DFT (PBEsol) gives Co2PdPt3Si3 in No. 38 ([100] axis strained uniaxially by +0.75%) a density of states within about 0.2 eV of the Fermi energy of 0.713 states/eV per atom, a DOS spin polarization near EF of -69.05 %, a highest spin magnetic moment among all atomic sites of 1.027 μB, an E(ε) − E(0) of 0.159 meV atom⁻¹ and a longitudinal stress in uniaxial tension (+) or compression (−) of 0.529 GPa.